[ωB97M-V//ωB97X-D3(BJ)] gas-phase dissociation iPrNH2⁺ → iPr + NH2⁺, parent molecule: isopropylamine (remark: not checked against measurements): energy change on dissociation at 0 K = 6.08 eV
[rev-vdW-DF2] C2H5(ads) → C2H4(ads) + H(ads) on the Ru(0001) surface (remark: this method missed its lab check): energy barrier for the surface reaction from the adsorbed initial state = 0.22 eV
[r2SCAN meta-GGA] non-crystalline Ga-Zn oxide of metal composition Ga:Zn = 1:1, O atom (bonded to 1 Ga and 2 Zn; 3.73 Å from the defect) at interstitial H (charge -1; as a hydroxyl; nearest metals Ga at 2.2 Å, Ga at 2.4 Å, Zn at 2.4 Å, Zn at 2.6 Å and Zn at 2.7 Å) (remark: not checked against measurements; a learned potential made the glass; metals trap two of the electrons, and in HSE06 such forms are almost never as stable as charge +1; includes a lasting rearrangement of the glass; without the cell's charged background, about 0.2 eV higher per unit of positive charge; with the core hole its sign may differ): initial-state O 1s core-level binding energy shift relative to the O average in the defect-free film = -0.37 eV, O 1s binding energy shift in the initial-state approximation, relative to the same atom without the defect = -0.15 eV
[HSE06 hybrid DFT] monoclinic ZrO2, vacancy-Hf pair (V(Zr)–Hf(Zr)), at the global minimum of its migration energy profile (remark: a rival form or path lies close; not checked against measurements): relaxation volume in charge state -4 with the Fermi level at the valence band maximum = 7.2 Å³, ΔV_rel (q = -4, EF = EC) = 9.4 Å³
[RPBE//rev-vdW-DF2] the reaction Nb(N(CH3)2)5(g) + Si2Cl6(g) + 1/2 H2(g) → NbSi2(s) + 5 HCN(g) + 5 CH4(g) + 6 HCl(g) (remark: this method missed its lab check, putting depositions too far uphill): electronic energy change of the reaction, ΔE = 6.56 eV, Gibbs reaction energy at 200 °C, all gases at 1 bar each = -4.18 eV, Gibbs reaction energy at 300 °C, all gases at 1 bar each = -6.15 eV, Gibbs reaction energy at 400 °C, all gases at 1 bar each = -8.10 eV
[binary-encounter-Bethe (BEB) theory on Hartree-Fock orbitals with an ωB97M-V threshold] gaseous Mn(CO)5, name: pentacarbonylmanganese (remark: not checked against measurements; its ionization threshold is unsure; Hartree-Fock's electronic state may differ from DFT's): 8 eV total electron ionisation (EI) cross-section = 0.0472 Å², 10 eV total electron ionisation (EI) cross-section = 0.273 Å², 12 eV total electron ionisation (EI) cross-section = 0.618 Å², 15 eV total electron ionisation (EI) cross-section = 1.14 Å², 20 eV total electron ionisation (EI) cross-section = 2.77 Å², 30 eV total electron ionisation (EI) cross-section = 7.49 Å²
[ωB97M-V//ωB97X-D3(BJ)] the gas-phase dissociative ionization e⁻ + WO2Me → W(O)Me + O⁺ + 2 e⁻ (remark: not checked against measurements): thermodynamic threshold energy at 0 K = 21.10 eV
[DD-r²SCAN] InGaZnO4 (P2/m), vanadium (V, which isn't a vacancy) on Ga's site, with its cations ordered, in its lowest form at each charge (remark: the supercell may bias an open shell's anisotropy; not checked against measurements): change in formation energy per unit tensile biaxial strain in the (001) plane for charge state +1 with the Fermi level at the valence band maximum = 78 meV/%, ∂E_form/∂ε for [100] uniaxial loading with free lateral relaxation, tensile strain positive, charge +1, Fermi energy at the VBM = 12 meV/%
[DFT (PBEsol)] Au_4 on clean β-Mo2N(001), lowest-energy isomer identified, without surface reaction (remark: the same calculation in r2SCAN+rVV10 missed its lab check): energy gain per atom on clustering of isolated adatoms (positive if clustering is favourable) = -0.10 eV, energy required to detach a single atom from the cluster onto the bare surface as an isolated adatom = 0.21 eV, excess energy per atom relative to the bulk metal = -0.14 eV, Eb = (E_slab + n E_atom − E_cluster/slab)/n = 3.88 eV, dissociation energy into adsorbed 2-atom and 2-atom clusters = 3.21 eV
[LC-ωPBE-D3(BJ)/SMD//B3LYP-D4] Si–N bond cleavage by aqueous H2F3⁻ in the silicon nitride cluster model Si(NH2)3-NHSiH3, associative attack at 1 molar etchant, with 3 more water molecules included explicitly (remark: this method missed its lab check): relative Gibbs energy of the post-reaction complex (25 °C, separated reactants as zero) = -66.7 kJ/mol
[DFT-LDA] polar orthorhombic (Pca21) HfO2 with Y on 6.25% of the cation sites and Ta on 6.25% of the cation sites, stress-free, one quasi-random Hf28Y2Ta2O64 cell, single domain, axis 1 the long one and 3 along the polarization as counted from fluorite (remark: not checked against measurements): piezoelectric charge constant d33 = -2.7 pm/V, piezoelectric charge constant d31 = -1.5 pm/V, piezoelectric charge constant d32 = -1.8 pm/V, piezoelectric charge constant d15 = -1.5 pm/V, piezoelectric charge constant d24 = 7.9 pm/V, effective thin-film piezoelectric constant d33,f, clamped in plane, along c = -3.84 pm/V
[r²SCAN on HSE06 geometries] monoclinic HfO2 (P21/c), Cu substitutional on Hf (Cu(Hf)), charge +1, spin 1, about C1 symmetry, nucleus: O with 3 Hf at 2.03 to 2.17 Å, 2.82 Å from the atom with the most spin (remark: a lower, rearranged state exists; the ground state is unsure; in a test radical the isotropic part was over 25% off the all-electron value): ¹⁷O Fermi contact term = -3.19 MHz, anisotropic ¹⁷O hyperfine coupling constant b (A∥ = a + 2b) = -3.39 MHz
[RPBE//rev-vdW-DF2] Al(CH3)3* + MoF6* → Al(CH3)3F* + MoF5* on Mo(110) (remark: this method puts whole depositions too far uphill; an adsorbed state has a lower form, perhaps behind a barrier): reaction energy with each species adsorbed separately = -1.65 eV
[r²SCAN + T-matrix and Boltzmann transport] Si, substitutional I (I(Si)), q = +1, no scattering by free electrons or holes (remark: this method missed its lab check on dopants that give free carriers; rough, as it's largely extrapolated to long waves; rough, as its electronic state depends on the k-points): phonon thermal conductivity at 300 K and a defect density of 1 × 10²¹ cm⁻³ = 17.2 W m⁻¹ K⁻¹
[r2SCAN meta-GGA] amorphous In-Ga-Zn oxide (In:Ga:Zn = 1:3:6), Zn atom (neighbours O at 1.94, 1.97, 1.99 and 2.02 Å; nearest metal Ga at 2.86 Å; 2.21 Å from the defect) at interstitial H (charge +1; as a hydroxyl; nearest metals Zn at 2.2 Å, Zn at 2.4 Å, Zn at 2.4 Å, Ga at 2.6 Å and Zn at 2.8 Å) (remark: not checked against measurements; a learned potential made the glass; includes a lasting rearrangement of the glass; without the cell's charged background, about 0.2 eV higher per unit of positive charge; with the core hole its sign may differ): initial-state Zn 1s core-level binding energy shift relative to the Zn average in the defect-free film = 0.43 eV, Zn 1s binding energy shift in the initial-state approximation, relative to the same atom without the defect = 0.41 eV
[optB88-vdW//r²SCAN+rVV10] clean (110) surface of NiAl, reaction [C6H6N]* + Hf(NMe2)4 → NMe2* + [C6H6N]Hf(NMe2)3 (Hf(NMe2)4 = tetrakis(dimethylamido)hafnium) at a full inhibitor layer of aniline (bound by aniline → C6H6N* + ½ H2; 4.3 per nm²), less one molecule per cell,, slab cell with a surface area of 0.92 nm² (remark: not checked against measurements): reaction energy before product desorption, relative to the separated reactants = 0.53 eV, E(separated products) − E(separated reactants) = 0.29 eV
[r²SCAN+rVV10] hydrogenated amorphous silicon nitride (a-SiN:H, 20 at.% H, Si44N62H26 supercell), reaction Si-H + HF → Si-F + H2 of one molecule with one Si-H bond, at one 1.48 Å bond selected for a low transition-state energy, attacked Si coordinated by H (1.48 Å) and three N (1.71, 1.76 and 1.79 Å), leaving H by 1 Si (remark: the glass is a bond-switching model): ZPE(pre-reaction complex) − ZPE(free molecule) − ZPE(empty glass) = 0.05 eV, ΔZPE of reaction (free gas + empty glass → reacted glass + gas-phase by-product) = -0.15 eV
[r²SCAN-D4//ωB97X-D3(BJ)] gas-phase electron-impact dissociative ionization GaCl(OH) + e⁻ → Cl⁺ + Ga(OH) + 2e⁻ (remark: not checked against measurements): thermodynamic threshold energy at 0 K = 15.39 eV
[DFT (PBEsol)] zinc blende ZnO with Cd on 50% of the cation sites, stress-free, one quasi-random Zn24Cd24O48 cell (remark: not checked against measurements): total energy difference with respect to the wurtzite phase = 14.7 meV per formula unit
[transition-state theory on r²SCAN+rVV10] a single Cu adatom on Cu(111) with Ti in a quarter of its top layer (remark: not checked against measurements; the added element's arrangement is assumed; the prefactor is assumed, and may be tenfold off): site-exchange rate per path with a top-layer atom, 25 °C = 1.7 s⁻¹, site-exchange rate per path with a top-layer atom, 100 °C = 480 s⁻¹, site-exchange rate per path with a top-layer atom, 250 °C = 300000 s⁻¹, site-exchange rate per path with a top-layer atom, 400 °C = 1.1e+07 s⁻¹
[a collision-limit estimate on PBE0-D3(BJ)] the gas-phase reaction Cu(hfac)(C2H4) → Cu(hfac) + C2H4, hfac: hexafluoroacetylacetonato (remark: not checked against measurements): log10 of the upper-bound first-order rate constant (s⁻¹) in the high-pressure limit at 200 °C = 0.0, log10 of the upper-bound first-order rate constant (s⁻¹) in the high-pressure limit at 300 °C = 3.2, log10 of the upper-bound first-order rate constant (s⁻¹) in the high-pressure limit at 400 °C = 5.4
[ωB97M-V//ωB97X-D3(BJ)] gaseous TiS, name: titanium monosulfide: multiplicity of the most stable spin state = 3
[ωB97M-V/C-PCM//B3LYP-D4] cleavage of the Si-N bond in Si(NH2)2F-NHSiH3 (a Si3N4 model cluster) by aqueous F⁻, associative attack at 1 molar etchant, with 3 more water molecules included explicitly (remark: this method missed its lab check): ΔGRC relative to isolated reactants (T = 25 °C) = 31.5 kJ/mol, ΔG‡(TS1) vs. separated reactants (Si–O formation + H transfer, 25 °C) = 71.0 kJ/mol, relative Gibbs energy of intermediate 1 (adduct, 25 °C, separated reactants = 0) = 46.4 kJ/mol, ΔG(separated reactants → TS2) at 25 °C with 2 H transfers in TS2 = 58.1 kJ/mol, second-intermediate free energy referenced to the free reactants (adduct, 25 °C) = -1.3 kJ/mol, ΔG(TS3, Si–F formation) vs. separated reactants at 25 °C = 67.3 kJ/mol
[r²SCAN+rVV10//rev-vdW-DF2] reaction NiCp(NO)(g) + 4 SiH3Cl(g) → NiSi2(s) + 2 SiCl2(g) + 2 C2H2(g) + CO(g) + 5 H2(g) + NH3(g) (remark: this method missed its lab check, putting depositions too far uphill): electronic energy change of the reaction, ΔE = 4.40 eV, Gibbs reaction energy at 200 °C, all gases at 1 bar each = 0.19 eV, Gibbs reaction energy at 300 °C, all gases at 1 bar each = -0.62 eV, Gibbs reaction energy at 400 °C, all gases at 1 bar each = -1.44 eV